Formula; Space group; System; lab value; Functional; net magnetic moment μ [μB/atom]
hexagonal MnCoP; P-62m, hexagonal; +2.4% biaxial strain in the (0001) plane; unstrained MnCoP (Pnma): saturation moment per atom = 1 μB (approximate); DFT (PBEsol); 1.0